Calculated properties

InGaAsP (P-4m2), ε_[001] = +0.75%, uniaxial
functional: r2SCAN meta-GGA
lowest q = 0 optical phonon frequency ν_opt (minus sign if imaginary): 52.36 1/cm

Ta2Nb7 (C2/m), (100) in-plane biaxial strain of +1%
functional: r2SCAN meta-GGA
lowest q = 0 optical phonon frequency ν_opt (minus sign if imaginary): 62.18 1/cm